Computed values

When a Zn atom (bonded to 4 O; 3.60 Å from the defect) at an O vacancy holding two H (charge 0; as two H on metals; the missing O was bonded to 2 In and 1 Zn; nearest metals In at 2.0 Å, Zn at 2.1 Å, In at 2.1 Å, Zn at 3.6 Å and Zn at 3.6 Å) in low-density amorphous InGaZnO4 (5.53 g/cm³) is calculated with r2SCAN (remark: not checked against measurements; a learned potential made the glass; with the core hole its sign may differ), the initial-state Zn 1s binding-energy shift (relative to its element's mean in the defect-free film) is -0.29 eV and the initial-state Zn 1s binding-energy shift (relative to the same atom without the defect) is 0.04 eV.